[DFT (LDA)] Ti3TaSi2Ge2 (Pm) (remark: doubtful: it includes the strain energy of another functional's geometry): formation energy = -0.64 eV/atom
[DFT-PBEsol] Cu2SiS3 (Cmc21), -1% biaxial strain in the (001) plane (remark: without LO-TO splitting): highest zone-center phonon = 552 cm-1